First-principles data

| crystal | symmetry | case | theory | DOS within ~0.4 eV of EF [states/eV per atom] |
|---|---|---|---|---|
| A15 V3Au | Pm-3n | point defect Co_Au, 1 in every 8 substituted | HSE06 | 0.820 |